Computed values

According to r²SCAN, orthorhombic AlFe5Ti6 (Immm) (at a pressure of 12 GPa) has a density of states within about 0.4 eV of the Fermi level of 0.643 states/eV per atom.

According to v2-sregTM, rhombohedral Ga4V8BC3 (R3m) has a density of states within about 0.4 eV of the Fermi level of 0.522 states/eV per atom.

At the optB86b-vdW level, trigonal TiMo2WSe8 (P3m1) (+3.6% [11-20] uniaxial strain, lateral dimensions fixed) shows a density of states within about 0.4 eV of the Fermi level of 0.183 states/eV per atom.

According to PBEsol, hexagonal Ni6HfGe6 (P6/mmm) ((0001) plane strained biaxially by -1.5%) has a density of states within about 0.4 eV of the Fermi level of 0.590 states/eV per atom, an energy relative to the unstrained cell of 6.547 meV/atom and a mean in-plane stress, positive in tension of -5.179 GPa.

According to r²SCAN, Hf4Zr4Mo3WIr4 (P-43m) has a density of states within about 0.4 eV of the Fermi level of 0.765 states/eV per atom.

At the SOGGA level, monoclinic C26H12Br4GaS14 (P2_1/m) ((001) plane strained biaxially by -1.6%) shows a density of states within about 0.4 eV of the Fermi level of 0.051 states/eV per atom.

At the r²SCAN level, monoclinic CuLa4O7 (C2/m) (uniaxially strained by -1.6% along [100]) shows a density of states within about 0.4 eV of the Fermi level of 0.062 states/eV per atom, an energy relative to the unstrained cell of 1.686 meV/atom and a uniaxial stress, positive in tension of -2.187 GPa.

At the LDA level, monoclinic VTi5C6 (C2/m) shows a density of states within about 0.4 eV of the Fermi level of 0.265 states/eV per atom.

According to r²SCAN+SOC, triclinic WCrZr10 (P-1) ((001) plane strained biaxially by +1.6%) has a density of states within about 0.4 eV of the Fermi level of 1.289 states/eV per atom.

According to r²SCAN+D3(BJ), Hf2Sn3Se10 (C2/m) (-1.5% biaxial strain in the (001) plane) has a density of states within about 0.4 eV of the Fermi level of 0.156 states/eV per atom, an energy relative to the unstrained cell of 3.255 meV/atom and a mean in-plane stress, positive in tension of -1.279 GPa.

At the r²SCAN level, MnPb2 (I4/mcm) (remark: not the ground state) shows a density of states within about 0.4 eV of the Fermi level of 0.585 states/eV per atom, a spin polarisation near the Fermi level of -33.32 % and a largest spin moment on one atom of 4.220 μB.

According to HSE06, orthorhombic Pt4TiZr2Si4 (Immm) (uniaxially strained by +1.2% along [010]) has a density of states within about 0.4 eV of the Fermi level of 0.194 states/eV per atom.

At the r²SCAN+D3(BJ) level, trigonal SnW2TaS8 (P3m1) (+3% [11-20] uniaxial strain, lateral dimensions fixed) shows a density of states within about 0.4 eV of the Fermi level of 0.201 states/eV per atom, an energy relative to the unstrained cell of 10.77 meV/atom and a uniaxial stress, positive in tension of 5.885 GPa.

According to HSE12s, orthorhombic Fe4O5 (Cmcm) (remark: not the ground state) has a density of states within about 0.4 eV of the Fermi level of 0.090 states/eV per atom, a spin polarisation near the Fermi level of -100 % and a largest spin moment on one atom of 4.223 μB.

At the BEEF-vdW level, monoclinic Pt3Co7Fe2 (Cm) shows a density of states within about 0.4 eV of the Fermi level of 0.992 states/eV per atom, a spin polarisation near the Fermi level of -58.69 % and a largest spin moment on one atom of 2.737 μB.

At the rev-vdW-DF2 level, 4Hb-TaS2 shows a density of states within about 0.4 eV of the Fermi level of 0.525 states/eV per atom.